The (110) facet of AcCu2Zn9 (I41/amd) was studied in r2SCAN, where its work function Φ equals 3.5 eV.
Within r2SCAN+rVV10, ordered In0.5Ga1.5O3 (P-1) is found to have a formation energy from the elements of -2.1 eV atom⁻¹.
The neutral Rh vacancy (VRh) in Ti6MoRh5 (Cmmm) was studied in r2SCAN, where its change in net magnetic moment per vacancy equals 0.00 μB.
Within r2SCAN+rVV10, Cu2CdGeTe3Se (Cm) is found to have a volumetric mass density of 6.00 g/cm³, a formation energy with respect to competing phases of 25 meV per atom and an atomization energy per atom of 3.22 eV atom⁻¹.
Within r2SCAN, Ag8Mg3PdGa4F28 (P1) is found to have a volume of 13 Å³/atom.
Within r2SCAN+rVV10, RaY2O2 (I4/mmm) is found to have a volume of 29 Å³/atom.
LaOS (Cmce) was studied in G0W0 from r2SCAN (with r2SCAN's spin-orbit coupling added), where its smallest direct bandgap in single-shot GW (G₀W₀) with spin–orbit effects equals 3.62 eV and its theoretical energy of the minimum direct gap above E_g in G₀W₀ with SO coupling equals 0.56 eV.
MgCdZn2O4 (Pm) was studied in r2SCAN, where its volume equals 13 Å³/atom.
Ag2ZrBr6 (R-3) was studied in HSE06, where its theoretical band-gap energy equals 2.9 eV.
The (111) facet of blue gold (AuIn2) was studied in r2SCAN+rVV10, where its work function Φ equals 4.2 eV.
Within HSE06, Ti8O13 (R-3) is found to have a theoretical band-gap energy of 0.5 eV.
Within r2SCAN, SrWN3 (P21/c) is found to have a formation energy from the elements of -0.8 eV atom⁻¹.